Simulation summary

yttrium magnesium palladium germanide (Y3Mg3PdGe2) (space group P-62m) by r²SCAN => maximum phonon energy 38 meV
beta-zinc tetraborate, valence-band holes by r2SCAN + spin-orbit coupling => 900 K Seebeck coefficient when doped to 1e+18 carriers per cubic centimeter 750 uV/K, 900 K Seebeck coefficient when doped to 1e+19 carriers per cubic centimeter 552 uV/K, 900 K Seebeck coefficient when doped to 1e+20 carriers per cubic centimeter 355 uV/K, 900 K Seebeck coefficient when doped to 1e+21 carriers per cubic centimeter 170 uV/K
yttrium niobium sulfide (YNb3S6) (space group P6_3/mcm) by r²SCAN => shortest Nb–S bond length 2.49 Å, shortest Y–S bond length 2.71 Å
scandium sesquioxide (Sc2O3) (space group R-3c), at 600 K by r²SCAN => κL along a 7.4 W/(m·K), LTC along the b-axis 7.4 W/(m·K), c-axis lattice thermal conductivity 7.2 W/(m·K)
Ba2AlSbO6 (space group Fm-3m) by r²SCAN => mean longitudinal optical phonon energy 72 meV
Sr5OS4 (space group I4), valence-band holes by r2SCAN + spin-orbit coupling => 300 K Seebeck coefficient when doped to 1e+18 carriers per cubic centimeter 554 uV/K, 300 K Seebeck coefficient when doped to 1e+19 carriers per cubic centimeter 360 uV/K, 300 K Seebeck coefficient when doped to 1e+20 carriers per cubic centimeter 186 uV/K, 300 K Seebeck coefficient when doped to 1e+21 carriers per cubic centimeter 79 uV/K
BaCu(CO3)F2 (space group P63/m), at 300 K by r²SCAN => lattice thermal conductivity along the a axis within a single 100 nm grain 1.6 W/(m·K), κL along b in a single 100 nm grain 1.6 W/(m·K), grain-interior phonon thermal conductivity parallel to c at 100 nm grain size 1.7 W/(m·K)
mercury cadmium sulfide (HgCd2S3) (space group Cmc2_1) by r2SCAN+rVV10 and r2SCAN (remark: signs depend on the cell's orientation) => piezoelectric stress coefficient e15 0.27 C/m², piezoelectric stress coefficient e24 0.27 C/m², piezoelectric stress coefficient e31 0.33 C/m², piezoelectric stress coefficient e32 0.34 C/m², piezoelectric stress coefficient e33 -0.56 C/m²
silicon monotelluride (SiTe) (space group Cmc2_1), valence-band holes by HSE06 + spin-orbit coupling => 300 K Seebeck coefficient when doped to 1e+18 carriers per cubic centimeter 544 uV/K, 300 K Seebeck coefficient when doped to 1e+19 carriers per cubic centimeter 350 uV/K, 300 K Seebeck coefficient when doped to 1e+20 carriers per cubic centimeter 186 uV/K, 300 K Seebeck coefficient when doped to 1e+21 carriers per cubic centimeter 74 uV/K
Na3VOS3 (space group Cmc2_1), valence-band holes by r2SCAN + spin-orbit coupling => maximum power factor divided by relaxation time at room temperature 4.2 ×10¹⁰ W/(m K² s), maximum power factor divided by relaxation time at 600 K 5.5 ×10¹⁰ W/(m K² s), maximum power factor divided by relaxation time at 900 K 6.9 ×10¹⁰ W/(m K² s)
La3CrWO6S3 (space group P6_3/m), at 300 K by r²SCAN => κph 3.4 W/(m·K), monoisotopic lattice thermal conductivity 3.5 W/(m·K), κph with boundary scattering for 100 nm grains 2.6 W/(m·K), lattice contribution to the thermal diffusivity 1.5 mm²/s, ρc_v 2.23 MJ/(m³ K), heat-capacity-weighted anharmonic phonon linewidth as a percentage of frequency 1.8
ordered Mg0.5Zn0.5O (space group Pmc2_1) by r²SCAN => temperature coefficient of the conduction band edge at room temperature (fixed lattice) -0.21 meV/K, zero-point renormalization of the conduction band minimum at fixed lattice parameters -122 meV, fixed-lattice ΔE_CBM(300 K) -158 meV